Compound, Case, Functional, Remark, Surface work function in the presence of the adsorbate [eV]
bare Ta(110), "intact adsorbed HCOOH, coverage 0.81 per nm²", r²SCAN on r²SCAN+rVV10 geometries, -, 4.13
"TiN(111), with a full layer of O in the places of the next N, and H on one O in three", "intact adsorbed MeOH, coverage 1.08 per nm²", r²SCAN on r²SCAN+rVV10 geometries, an idealized termination, 3.52
clean Ag(111), "adsorbed product of the step H2 → H* + H* (H2 dissociates at a bond to H), surface concentration Γ = 0.87 nm⁻²", r²SCAN on r²SCAN+rVV10 geometries, the product may have lower forms, 4.51
clean Pt(111), "reacted trisilylamine (split into H3NSi3 (on Pt) and 6 × H (on Pt)), surface concentration Γ = 0.94 nm⁻²", r²SCAN on r²SCAN+rVV10 geometries, other products may be lower, 4.81